First-principles data

Q: What does DFT-HSE06 give for MnPt3Cu(001) surface (space group #63) (5.8 Å thin film) (remark: not the ground state)?
A: The net magnetic moment is 1.1 μB per atom.

Task: estimate the GAM result for Y2Sb(001) surface (space group #129) (8.4 Å thin film).
Answer: work function 2.6 eV